First-principles data

| Formula | Space group | Case | Functional | Remark | Hall carrier concentration n_H at 295 K (from the magnitude of the mean R_H) [×10²² cm⁻³] | Hall mobility per nm of mean free path at 295 K [cm² V⁻¹ s⁻¹] |
|---|---|---|---|---|---|---|
| Cu9Mg2Y | P6_3/mmc, hexagonal | r²SCAN geometry | r2SCAN+SOC + Boltzmann transport with a constant mean free path | the same calculation in r2SCAN missed its lab check; so anisotropic that a polycrystal's value can lie far from the mean | 7.84 | 0.602 |